Calculated properties

melilite-type Ba2FeGe2O7 by r2SCAN+U => rms vibrational amplitude of barium in the c direction at 298 K 0.095 angstrom, u_rms of Ba perpendicular to c at 298 K 0.099 angstrom, rms vibrational amplitude of iron in the c direction at 298 K 0.117 angstrom, u_rms of Fe perpendicular to c at 298 K 0.085 angstrom, rms vibrational amplitude of germanium in the c direction at 298 K 0.078 angstrom, u_rms of Ge perpendicular to c at 298 K 0.082 angstrom